DFT-PBEsol run on fcc Cu Σ11 (332)[1-10] symmetric tilt grain boundary containing O solute, Γ = 1/1.20 atoms/nm² (remark: the same calculation in r2SCAN missed its lab check) finished: segregation energy from an interstitial site in bulk Cu (negative if bound) (most stable site) = -1.06 eV